the reaction CH2N* → HCN* + H* on Al/Cu-terminated η2-CuAl(001) (axes b < c < a) was studied in rev-vdW-DF2 (remark: this method missed its lab check), where its activation barrier from the adsorbed reactant equals 1.25 eV. Within r2SCAN on HSE06 geometries, Sb on Ga's site in zinc-blende GaP (space group F-43m) (charge -1, spin 1/2, about C3v symmetry, nucleus: Ga with 4 P at 2.35 to 2.37 Å, 3.29 Å from the atom with the most spin, mean of 3 alike) (remark: the isotropic part lacks core polarization; in a test radical the isotropic part was over 25% off the all-electron value) is found to have an isotropic ⁶⁹Ga hyperfine coupling a of -22.5 MHz and an axial ⁶⁹Ga hyperfine coupling b (A∥ = a + 2b) of 1.97 MHz. As substituting for Si at the metastable form of the coincidence interface of Si-terminated NiSi2(111) with O-terminated α-quartz SiO2(0001) (areal solute density 1/0.88 nm⁻², commensurate 7:4 surface cells, θ = 19.1°, ε(SiO₂) = 2.4%, 2.4%) was studied in r2SCAN (remark: not checked against measurements; an idealized interface, with no sites tried inside the SiO2; the partner has distorted; the clean interface may be only metastable; the fracture surfaces are metastable; the conductor would break within itself first; the bare oxygen-rich face may have a lower form), where its free-surface segregation energy from a substitutional site in bulk NiSi2 (negative if bound) (solute on the NiSi2 fracture surface) equals -1.93 eV. Within r2SCAN with HSE06 band edges, a platinum interstitial in ordered In₀.₁₂₅Al₀.₈₇₅N (space group No. 8) (ordered alloy, Δμ_Pt = -1.88 eV relative to the elemental phase) (remark: a lower state may be missing; not checked against measurements) is found to have a formation energy with Fermi level at valence band top (charge +1) of 6.01 eV, a formation energy with Fermi level at valence band top (charge 0) of 7.51 eV, a formation energy with Fermi level at valence band top (charge -1) of 12.38 eV, a formation energy with Fermi level at valence band top (charge -2) of 17.42 eV and a formation energy with Fermi level in mid gap of 7.51 eV. a substrate-free (2̄01) film of beta-Ga₂O₃ (C2/m) made up of 6 cationic layers (p(2×1), 2 peroxide-forming O adatoms on each face per 45 Å² cell, hkl on a = 12.2, b = 3.0, c = 5.8 Å) was studied in one-shot HSE06 on r2SCAN+rVV10 orbitals and geometries (remark: not checked against measurements; the k-mesh can miss a band edge), where its ionisation energy (mean of both faces) equals 8.22 eV, its electron affinity (mean of both faces) equals 6.42 eV and its theoretical band gap (counting any surface states) equals 1.8 eV. O₂ adsorbed on Cu(100) with 0.5 ML Cl in fourfold hollow sites, c(2×2) (not dissociated, surface concentration 0.99E14 cm-2) was studied in r2SCAN+rVV10, where its shortest nonbonded distance from adsorbate O to surface Cl equals 3.39 Å and its largest change in O-O bond length on adsorption equals 0.000 Å. Within r2SCAN on HSE06 geometries, an oxygen–boron defect pair (O_N–B_Si) in sinoite (Si₂N₂O) (charge -1, spin 1/2, about C1 symmetry, nucleus: N with 1 B at 1.54 Å and 2 Si at 1.70 to 1.71 Å, 1.54 Å from the atom with the most spin) (remark: this charge is never the stable one) is found to have a quadrupole coupling eQVzz/h of ¹⁴N of -1.99 MHz and a net spin on the atom (in its Voronoi cell) of 0.059 electrons. Al(CH₃CH(CH₂)CH₃)3 on Al-terminated Ni₂Al₃(101̄1) was studied in detailed balance with unit sticking on optB88-vdW//rev-vdW-DF2 (remark: the same calculation in rev-vdW-DF2 missed its lab check on binding energies; some starts fell apart, so it may be short-lived), where its log10 of the desorption rate constant in s⁻¹ (200 °C) equals 2.4, its log10 of the desorption rate constant in s⁻¹ (300 °C) equals 5.3 and its log10 of the desorption rate constant in s⁻¹ (400 °C) equals 7.2. Diffusion of interstitial zirconium in quartz-type GeO₂ (path: the lowest for long-range travel along one line, charge +2) was studied in r2SCAN (remark: not checked against measurements), where its migration barrier at a hydrostatic volume change of -1.5% equals 2.154 eV, its migration barrier at a hydrostatic volume change of +1.5% equals 2.158 eV, its migration barrier at -2% biaxial strain in the (001) plane equals 2.033 eV, its migration barrier at +2% biaxial strain in the (001) plane equals 2.218 eV, its migration barrier at -1% strain under uniaxial stress along [100] in the most favourable orientation equals 2.142 eV and its migration barrier at +1% strain under uniaxial stress along [100] in the most favourable orientation equals 2.189 eV. Within r2SCAN with half a core hole, an O atom (neighbours In at 2.09 Å (which has 4 O), In at 2.13 Å (4 O), In at 2.26 Å (6 O), In at 2.34 Å (6 O); 2.61 Å from the defect) at an O vacancy (charge +2; the missing O was bonded to 3 In and 1 Zn; nearest metals Zn at 2.5 Å, In at 2.6 Å, In at 2.7 Å, In at 2.7 Å and In at 3.0 Å) in amorphous In-Zn mixed oxide with a molar In-to-Zn ratio of 5:1 (spectrum broadened by 1 eV, photon energies calibrated using the experimental ZnO peak) (remark: such values missed their lab check; a learned potential made the glass) is found to have an onset of the O K-edge absorption (where the cross-section reaches 0.25 Mb) of 531.07 eV, a centroid of the O K-edge absorption (over 528 to 548 eV) of 538.22 eV, a peak energy of the O K-edge absorption (1st of 2 peaks) of 533.0 eV and a peak energy of the O K-edge absorption (2nd of 2 peaks) of 538.8 eV. An oxygen–beryllium defect pair (O_N–Be_Ga) in hexagonal GaN (net charge 0 e) was studied in r2SCAN, where its Bader charge of N (mean over 3 atoms 2.3 Å from the defect's centre) equals -1.77 e, its Bader charge of Ga (mean over 2 atoms 2.5 Å from the defect's centre) equals 1.66 e, its Bader charge of Ga (one atom 2.6 Å from the defect's centre) equals 1.66 e, its Bader charge of Ga (one atom 3.2 Å from the defect's centre) equals 1.61 e, its Bader charge of Ga (mean over 3 atoms 3.9 Å from the defect's centre) equals 1.60 e and its Bader charge of N (mean over 4 atoms 4.1 Å from the defect's centre) equals -1.61 e. solid Al2(C4H11OSi)2(CH2SiMe3)4 (C4H11OSi has SMILES C[Si](C)(C)C[O-], CH2SiMe3 has SMILES C[Si](C)(C)[CH2-]) (molecular solid, P1̄, 2 f.u. per primitive cell, assumed isostructural with the gallium analogue) was studied in rev-vdW-DF2, where its mean Al-O bond length equals 1.874 Å, its mean Al-C bond length equals 1.973 Å, its shortest intermolecular H-H contact equals 2.10 Å, its shortest intermolecular C-H contact equals 2.73 Å and its shortest intermolecular Si-H contact equals 3.43 Å. A gold interstitial in Ni1 Si2 (space group No. 225) was studied in RPBE on r2SCAN geometries (remark: not checked against measurements; it pushes an atom of Si off its site), where its solution energy (against bulk Au) equals 3.14 eV. A Cl atom (bonded to 2 Zn of the surface) of reacted BCl3 (split into BCl2 (on O) and Cl (on Zn)) on fluorinated hexagonal (wurtzite) ZnO(101̄0) with a surface F density of 11.9 nm⁻² (adsorption density 0.75 nm⁻²) was studied in HSE06 ΔSCF on r2SCAN+rVV10 geometries (remark: its lab check passed, but had no case like this; the surface is metastable, as it has a lower form; other products may be lower), where its core-level Cl 2p3/2 binding energy (from the vacuum level of the adsorbate-free surface, calibrated to one measured line) equals 205.85 eV. Within HSE06 ΔSCF on r2SCAN+rVV10 geometries, a surface O atom (bonded to Ti, and to Ti of the adsorbate; 0.5 Å below the adsorbate-free surface's top heavy atom) beside the adsorbed product of the step O-H* + TiBr4 → O-TiBr3* + HBr on TiO₂(001) (anatase, hydroxylated, terminal OH at 4.7 nm⁻²) (adsorption density 0.78 nm⁻²) (remark: its lab check passed, but had no case like this; the real surface's full reconstruction is left out; the product may have lower forms) is found to have a core-level O 1s binding energy (from the vacuum level of the adsorbate-free surface, calibrated to one measured line) of 535.80 eV and a core-level O 1s binding-energy shift (relative to the substrate's own line) of 0.05 eV. Within ωB97X-D3(BJ), the saddle point for the gas-phase WH₃Br₂ + SiH₄ → WH₄Br + SiH₃Br ligand-exchange reaction (S = 1/2 pathway) is found to have a net spin population on the first reactant's atoms of 0.78. the second intermediate in the aqueous cleavage of the Si-N bond of Si(NH2)F2-N(SiH3)2 (a cluster model of silicon nitride) by F⁻ with NH4⁺ (3 further explicit waters, etchant at 1 mol/L, its parts already together, associative path; at this point: adduct) was studied in B3LYP-D4/C-PCM, where its Si-N distance (bond to the leaving group) equals 1.732 Å. Within RPBE//r2SCAN+rVV10, the etch step (*Si)3SiBr + HF(g) → (*Si)2SiBrF + *SiH (HF breaking the Si-Si back bond) on Si(111), with one Br on each top Si atom (1.15 nm² cell) (remark: not checked against measurements) is found to have an adsorption energy before reaction (negative if bound) of -0.01 eV and a reaction energy (from the separated reactants to the product, at the best site found) of 1.19 eV. Within r2SCAN, an O atom (bonded to 1 In, 1 Ga and 1 Zn; 3.01 Å from the defect) at interstitial H (charge -1; as H on metal; nearest metals Zn at 1.7 Å, Ga at 1.7 Å, Zn at 2.6 Å, Ga at 3.2 Å and In at 3.3 Å) in amorphous multicomponent oxide with In, Ga and Zn cations in a mole ratio of 1:1:2 (remark: not checked against measurements; a learned potential made the glass; usually not the lowest form at this charge; includes a lasting rearrangement of the glass; without the cell's charged background, about 0.2 eV higher per unit of positive charge; with the core hole its sign may differ) is found to have an initial-state O 1s binding-energy shift (relative to its element's mean in the defect-free film) of -0.43 eV and an initial-state O 1s binding-energy shift (relative to the same atom without the defect) of 0.09 eV. Within r2SCAN, bulk BAs (F-43m) in which C substitutes for 6.25% of the B (N_C = 2.3×10²¹ cm⁻³) (neutral dopants on a regular lattice, r2SCAN cell of the dopant-free crystal, SOC off) (remark: the same calculation in HSE06 missed its lab check) is found to have an optical effective mass (undoped host with as many electrons in rigid bands) of 0.404 m_e and a unscreened plasma energy (undoped host with as many electrons in rigid bands) of 2.79 eV. the gas-phase conversion of Sn(CH₃)₃F to Sn(CH₃)₂F₂ via protonolysis by HF with release of CH₄ was studied in PW6B95-D3(BJ)//ωB97X-D3(BJ) (remark: the same calculation in ωB97M-V missed its lab check on activation energies), where its activation enthalpy at 298 K (from separated reactants, singlet path) equals 68.6 kJ/mol. Within a mean-field microkinetic model on rev-vdW-DF2 (worse than guessing on published processes), a three-step thermal ALD process for Mo₂N with a MoCl₅ dose, a NH₃ dose and a H₂ dose, in that order, on Mo/N-terminated β-Mo₂N(001) (doses: 10 Pa for 2 s then 100 Pa for 10 s then 100 Pa for 10 s, with 5 s purges) (remark: this model missed its lab check; the model lacks some of a nitride's states, so a lack of growth may be false; saturation is unsure, as dense layers rebuild the surface; no growth of Mo2N; that may be false, as this functional puts deposition too far uphill) is found to have a net Mo growth per cycle (100 °C) of 0.00 atoms/nm², a net N growth per cycle (100 °C) of 0.00 atoms/nm², a net Mo growth per cycle (200 °C) of 0.00 atoms/nm², a net N growth per cycle (200 °C) of 0.00 atoms/nm², a net Mo growth per cycle (300 °C) of 0.00 atoms/nm² and a net N growth per cycle (300 °C) of 0.00 atoms/nm². an O vacancy near the interface of Al2O3 on In-terminated InP(001) (1.1 Å into the amorphous Al2O3 from interface 1, the upper cation-terminated (001) face of InP against Al2O3, at a site bonded to 2 Al + 1 In, Fermi level at the VBM of InP, against O2 molecules) was studied in HISS (remark: one site in one model; a lower structure may be missing; not checked against measurements), where its formation energy (charge +2) equals 2.19 eV. Within r2SCAN, a zirconium–yttrium defect pair (Zr_Al–Y_Al) in alpha-Al₂O₃ (ground-state configuration in each charge state) (remark: not checked against measurements) is found to have a transition level above valence band (+1/0) of 5.21 eV, a pressure coefficient of the transition level's height above the valence band (+1/0) of 14 meV/GPa and a pressure coefficient of the transition level's depth below the conduction band (+1/0) of 36 meV/GPa.